First-principles data

With DFT (PBE), we obtain for Pt₄Co₂Ge₃ (Amm2) (-1% (001) biaxial strain) a net magnetic moment μ of 0.17 μ_B/atom.
In the lab, Ni3Ga (Pm-3m) shows a saturation moment per atom of 0.029 μB (doped with 0.1 at.% Fe; printed per Fe atom, magnetization). With DFT (LDA), we obtain for Ni3Ga (Pm-3m) a net magnetic moment μ of 0.15 μ_B/atom.
Calculations on Co2NiSi2 (P-4c2) with DFT (PBE) yield a net magnetic moment μ of 0.15 μ_B/atom.
With DFT (PBEsol), we obtain for SrFeO₂ (P4/mmm) ((001)-plane biaxial strain: +2.4%, cell clamped out of plane) a net magnetic moment μ of 0.79 μ_B/atom.
In experiments on FeVO3 (phase not stated), the saturation moment per atom is 0.03 μB (4.2 K, at 11 kG, weak net moment, vibrating coil magnetometer). Calculations on FeVO₃ (R3c) with AM05+U yield a net magnetic moment μ of 0.60 μ_B/atom.
Calculations on ScBiFe2O6 (R3) with DFT (PBEsol) yield a net magnetic moment μ of 0.60 μ_B/atom.
With DFT (r2SCAN), we obtain for Zr₂V₆PbO₁₈ (P1̄) a net magnetic moment μ of 0.00 μ_B/atom.
With DFT (r2SCAN), we obtain for a sheet of MnBr2 (+1.5% biaxial strain in its plane) a net magnetic moment μ of 1.67 μ_B/atom.
Calculations on Zr₂FePd₃ (R3̄m) with WC yield a net magnetic moment μ of 0.26 μ_B/atom.
Calculations on AuMnC₂O₆ (R3̄) with DFT (r2SCAN) yield a net magnetic moment μ of 0.40 μ_B/atom.
With r2SCAN+D4, we obtain for NaCl-type thulium phosphide (remark: not the ground state) a net magnetic moment μ of 0.92 μ_B/atom.
With optB86b-vdW, we obtain for Sr₂ZrRuO₆ (I4/m) a net magnetic moment μ of 0.20 μ_B/atom.
With DFT (PBEsol), we obtain for CrNbCSi (R3m) (+2% (0001) biaxial strain) a net magnetic moment μ of 0.14 μ_B/atom.
With DFT (PBE), we obtain for MnFe3Ni4 (I4/mmm) (+1.5% uniaxial strain along [001]) a net magnetic moment μ of 1.63 μ_B/atom.
Experimentally, unstrained CoFe (CsCl type (B2), Pm-3m) has a saturation moment per atom of 2.35 μB (atomically ordered). Calculations on B2 CoFe (uniaxial [110] strain of -3%, laterally clamped) with RPBE yield a net magnetic moment μ of 2.30 μ_B/atom.
With DFT (r2SCAN), we obtain for KAlV₃O₈ (Cm) a net magnetic moment μ of 0.23 μ_B/atom.
With DFT (PBE), we obtain for Sr2RuSnO6 (P4/mmm) (at 4 GPa) (remark: not the ground state; doubtful) a net magnetic moment μ of 0.18 μ_B/atom.
Calculations on BaVO₃ (Pm3̄m) with PW91 yield a net magnetic moment μ of 0.07 μ_B/atom.
Calculations on LiCr₃O₈ (Pnnm) (FM ordering) with AM05 yield a net magnetic moment μ of 0.25 μ_B/atom.
Calculations on CrVSb₂ (P3̄m1) with DFT (PBEsol) yield a net magnetic moment μ of 1.00 μ_B/atom.
Calculations on SrLaFeO₄ (Cmcm) with PW91 yield a net magnetic moment μ of 0.53 μ_B/atom.
With DFT (PBEsol), we obtain for Mn₅CdSe (P4/mmm) (+1.6% (001) biaxial strain) a net magnetic moment μ of 0.00 μ_B/atom.
Calculations on WCrTe₄ (P6̄m2) (+1.2% (0001) biaxial strain) with rev-vdW-DF2 yield a net magnetic moment μ of 0.34 μ_B/atom.
With DFT (PBE), we obtain for Fe₂OS (R3̄m) (remark: not the ground state) a net magnetic moment μ of 1.62 μ_B/atom.
Calculations on CoRh (Cmcm) with DFT (PBEsol) (remark: not the ground state) yield a net magnetic moment μ of 1.10 μ_B/atom.
Calculations on BaFe₂As₂O₈ (R3̄) with PBE+U yield a net magnetic moment μ of 0.61 μ_B/atom.
Calculations on Co₂BiNO₆ (Cmcm) with DFT (r2SCAN) yield a net magnetic moment μ of 0.00 μ_B/atom.
With DFT (PBEsol), we obtain for rock-salt MnTe (Fm-3m) (remark: not the ground state) a net magnetic moment μ of 2.27 μ_B/atom.
Calculations on Ni4FeRu3 (R-3m) (at 2.5 GPa) with DFT (PBEsol) yield a net magnetic moment μ of 0.55 μ_B/atom.
With DFT (PBE), we obtain for IrCoAl2 (P4/mmm) (+3.6% uniaxial strain along [001], other dimensions held) a net magnetic moment μ of 0.08 μ_B/atom.
Calculations on Ni₂Cu₃Al (Pm) (-1.2% (001) biaxial strain) with DFT (LDA) yield a net magnetic moment μ of 0.10 μ_B/atom.
Calculations on Cd₄NiO₅ (R3̄m) with DFT (r2SCAN) yield a net magnetic moment μ of 0.20 μ_B/atom.